DFT results

crystal	space group	system	functional	remark	net spin magnetic moment per cell [μ_B]	maximum spin magnetic moment on a single atom [μ_B]
Mg3NiO4	Pm-3m, No. 221	Bi_Ni center, 1 in 8	r2SCAN	doubtful: the moment doesn't fit the electron count, so bands are partly filled on this k-mesh	1.518	1.519
In3Ga2As4Sb	R3m, No. 160	Zn_Ga center (site 2 of 2), 1 in 8	PBEsol	doubtful: the moment doesn't fit the electron count, so bands are partly filled on this k-mesh	0.585	0.064
α-lead(II) oxide	P4/nmm, No. 129	Mn_Pb center, 1 in 16	rVV10	doubtful: the moment doesn't fit the electron count, so bands are partly filled on this k-mesh	3.148	2.787
cesium pentafluoroaluminate	P4/mmm, No. 123	Si_Al center, 1 in 4	r2SCAN	doubtful	0.111	0.001
Rb2ZnGe	Cmcm, No. 63	Zn_Ge[0] center, 32-atom cell	WC	doubtful: a missing or small moment may come from starting with too little spin, or none	0.000	0.000
cubic inverse perovskite Ca3GeO	-	W_Ca center, 1 in 24	PBEsol	doubtful: the moment doesn't fit the electron count, so bands are partly filled on this k-mesh	2.452	1.138
Ba2LaNbO6	C2/m	Mn substituting for Nb, 1 in 4	r2SCAN	-	2	2.263
15R-SiC	R3m	Pt substituting for Si (site 4 of 5), 1 in 35	TASK	-	2	0.632
elpasolite cesium sodium bismuth chloride	-	Va_Cl[0] center, 30-atom cell	r2SCAN+D4	-	1	0.348
karrooite (MgTi2O5)	Cmcm	V substituting for Ti, 1 in 12	BLYP	-	1	0.883
Ga2Al4AsSb5	P3m1, No. 156	Mg_Al center (site 2 of 4), 1 in 16	PBEsol	doubtful	0.450	0.038
YRhZn4	F-43m, No. 216	Hf_Y center, 1 in 4	r2SCAN+D3(BJ)-ATM	doubtful	0.333	0.060
zinc-blende magnesium telluride	-	Bi_Mg center, 1 in 16	LDA	doubtful: the moment doesn't fit the electron count, so bands are partly filled on this k-mesh	0.752	0.152
aluminium vanadate	Pnc2, No. 30	N_O center (next to 2 Al and 1 V), 1 in 16	r2SCAN	-	1	0.678
In5Ga3P6As2	Pm, No. 6	Va_P[0] center (site 5 of 6), 32-atom cell	LDA	doubtful	0.368	0.041
In2GaAl3As6	P3m1, No. 156	Ge_In center (site 2 of 2), 1 in 8	r2SCAN+rVV10	doubtful: the moment doesn't fit the electron count, so bands are partly filled on this k-mesh	0.556	0.081